First-principles data

r²SCAN+rVV10 gives Hg32Be6GeTcSe40 [P-4] a formation energy of -0.3 eV/atom.

r²SCAN0 predicts that LiMgSbO4 [I-4] has a formation energy of -2.2 eV/atom.

r²SCAN predicts that La4Bi2MgO4 [Cmce] has a formation energy of -2.7 eV/atom.

r²SCAN predicts that SmN (samarium(III) nitride) [Fm-3m] (NSP calculation) has a formation energy of -1.7 eV/atom. In the lab, SmN (rock salt, Fm-3m) shows a formation enthalpy of -330 kJ/mol.

r²SCAN+D4 predicts that Ta3S [P4/nmm] has a formation energy of -0.5 eV/atom.

r²SCAN gives Na2Sr2CaSnO6 [Fddd] a formation energy of -2.4 eV/atom.

r²SCAN gives GdLuO3 [Pnma] a formation energy of -3.7 eV/atom.

r²SCAN+rVV10 predicts that GdSnI8O23Cl [P1] has a formation energy of -0.7 eV/atom.

r²SCAN gives LiNi8Si8Te8 [R-3m] a formation energy of -0.3 eV/atom.

r²SCAN+rVV10 gives Ca2GaSbO6 [R-3] a formation energy of -2.5 eV/atom.

r²SCAN predicts that ScBC [P63/mmc] has a formation energy of -0.7 eV/atom.

r²SCAN predicts that Co2Zn [Cmcm] has a formation energy of 0.1 eV/atom.

r²SCAN gives In2W3O12 [P213] a formation energy of -2.2 eV/atom.

r²SCAN+rVV10 predicts that Cs6Tl2YTe4F23 [P2/m] has a formation energy of -2.6 eV/atom.

r²SCAN gives L10 TaIr a formation energy of -0.6 eV/atom.

r²SCAN+rVV10 gives GePH4Cl3 [R3m] a formation energy of -0.5 eV/atom.